DFT results

Within RPA@r2SCAN, TaWS4 (R3m) (1 + 1 superlattice) is found to have a heat of formation of -1.1 eV/atom.
CsRb3Pt2Bi2Sb2 (Amm2) (1/1 superlattice) was studied in r²SCAN, where its heat of formation equals -0.5 eV/atom.
Within mBJ, Sc2SeSF2 (P4mm) (1 + 1 superlattice) is found to have a me* of 0.57 m₀.
Ti6SnPb (P-3) (3/3 superlattice) was studied in r2SCAN+rVV10, where its heat of formation equals -0.3 eV/atom.
LiAu2 (Fd-3m) was studied in r²SCAN, where its cell volume per atom equals 19 A^3/atom.
Within r²SCAN, Sc2Rh4Ni2BC (P4/mmm) (1/1 superlattice) (remark: doubtful: the average over energy may be far from the value at the Fermi level itself, and can even change the other way) is found to have a density of states N(E) averaged over approximately EF ± 0.4 eV of 0.462 states/eV per atom.
MgMnMo2O8 (P2) (1/1 superlattice) was studied in SCAN+rVV10, where its me* equals 1.41 m₀.
Gd2VAsO8 (I-4m2) (1/1 superlattice) was studied in r²SCAN, where its total magnetic moment per atom equals 1.2 μB/atom.
Co2ZnSi (P4/mmm) was studied in RPA@PBEsol (remark: doubtful: it includes the strain energy of another functional's geometry), where its heat of formation equals -0.3 eV/atom.
FeCo2Ir2ZnGa2 (P4/mmm) (2/2 superlattice) was studied in r²SCAN, where its speed of sound (longitudinal, polycrystalline) equals 5.213 km/s, its polycrystalline shear wave velocity equals 2.807 km/s and its Debye temperature ΘD from the average sound velocity equals 400.8 K.
Within HSE06, TiRhCu2Ni2 (Imm2) (1/1 superlattice) is found to have a calculated energy gap of 0.0 eV.
Within PBEsol, LiCuGeSe3 (P1) (2/2 superlattice) is found to have a cell volume per atom of 22 A^3/atom.
LaLuO3 (P2/c) (2 + 2 superlattice) was studied in PBEsol, where its me* equals 1.71 m₀.
Within PBEsol, HfZrN2O (I4mm) is found to have a cell volume per atom of 17 A^3/atom.
Sc2Ag2Cu2InGa (P-4m2) (3 + 3 superlattice) was studied in r²SCAN, where its heat of formation equals -0.3 eV/atom.
Within HSE06, Mo3W3Si2 (R-3) (2 + 2 superlattice) is found to have a calculated energy gap of 0.0 eV.
CoIrPt2Cu2 (C2/m) (1/1 superlattice) was studied in MACE-MPA-0 (machine-learned potential), where its cell volume per atom equals 14 A^3/atom.
Within HSE06, KNaPo (P4/nmm) is found to have a calculated energy gap of 1.9 eV.
CoPdMnNi (R3m) (1/1 superlattice) was studied in SevenNet-l3i5 (machine-learned potential), where its Debye temperature ΘD from the average sound velocity equals 343.0 K.
Within HSE12, InGaPSb (P2221) is found to have an onset of the high-absorption region (α ≥ 10/μm) of 1.914 eV, a power reflection coefficient at 589 nm of 34.40 %, an optical constant n at 589 nm of 3.736, a k (589 nm) of 0.591, an optical constant n at 193 nm of 1.348 and a k (193 nm) of 2.712.
RbCsKCu3P2 (R3m) (1 + 1 superlattice) was studied in HSE06, where its heat of formation equals -0.4 eV/atom.
Within r²SCAN, PdPtNi6 (P-3m1) (2/2 superlattice) is found to have a cell volume per atom of 12 A^3/atom.
Pt2Rh2CuAl3 (Pmmm) (3/3 superlattice) was studied in MACE-MPA-0 (machine-learned potential), where its heat of formation equals -0.8 eV/atom.
CuAuAgIn (P21/m) (2 + 2 superlattice) was studied in PBEsol, where its heat of formation equals -0.1 eV/atom.
Within MS-B86bl, VCrSnC (P-3m1) is found to have a total magnetic moment per atom of 0.4 μB/atom.
Rb2ZrBr6 (Fm-3m) was studied in HSE06 (remark: doubtful), where its direction-averaged hole mass mh (harmonic mean) equals 1.321 m₀.
TiCo2As2 (P-3m1) was studied in PBEsol, where its heat of formation equals -0.5 eV/atom.
Hf2CuPd (Pmm2) (3/3 superlattice) was studied in MVS, where its calculated energy gap equals 0.0 eV.
Cr2Co (Fd-3m) was studied in HSE06, where its cell volume per atom equals 11 A^3/atom.
Cr3Sn (Pm-3n) was studied in SevenNet-0 (machine-learned potential), where its Hill shear modulus equals 42.66 GPa, its VRH Young's modulus equals 120.3 GPa, its elastic tensor component C11 equals 297.1 GPa, its elastic tensor component C12 equals 186.7 GPa, its elastic tensor component C44 equals 35.88 GPa and its maximum zone-centre vibrational frequency of the computational cell equals 289.1 1/cm.
NaCuClI (P3m1) was studied in HSE06 (remark: doubtful), where its direction-averaged hole mass mh (harmonic mean) equals 0.666 m₀.
Within PBEsol, Mo3Mg (Pm-3n) is found to have a heat of formation of 0.3 eV/atom.